r2SCAN + T-matrix and Boltzmann transport predicts that Ce on Ga's site in ZnInGaO4 in R3m (ordered model, charge +1, no free-carrier scattering, 1e20 defects/cm³, averaged over directions) (remark: this method missed its lab check on dopants that give free carriers; the defect's scattering is probably a little low; the real, disordered material conducts heat much less well) has a kL (T = 300 K, boundary scattering length 20 nm) of 4.83 W/mK, a kL (T = 300 K, boundary scattering length 100 nm) of 7.91 W/mK and a kL (T = 300 K, boundary scattering length 1000 nm) of 13.0 W/mK.
PBEsol (partly with r2SCAN force constants) + T-matrix and Boltzmann transport predicts that F at an interstitial site (F_i) in 4H-silicon carbide (4H phase, 1 × 10^20 cm^-3 of defects with charge +1, ignoring scattering by free carriers, mean over crystal directions) (remark: the same calculation in r2SCAN missed its lab check on dopants that give free carriers; the defect's scattering is probably a little low; rough, as an atom is too loosely held to be harmonic) has a kL (T = 300 K, boundary scattering length 20 nm) of 26.5 W/mK, a kL (T = 300 K, boundary scattering length 100 nm) of 61.8 W/mK and a kL (T = 300 K, boundary scattering length 1000 nm) of 126 W/mK.